Compound, Space group, Case, Theory, Calculated widest gap in the density of states around EF [eV], Calculated E_LUMO − E_HOMO [eV]
monoclinic Sn2OF2, C2/m, "neutral Sn vacancy (3-fold site), 30-atom supercell", DD-PBE0, 2.535, 2.535